formula, space group, functional, result
LiTlO2, I41/amd, DFT-r2SCAN, calculated direct band gap 1.70 eV
IrAgRb₂Br₆, #87, HSEsol, net magnetization 0.00 μ_B/atom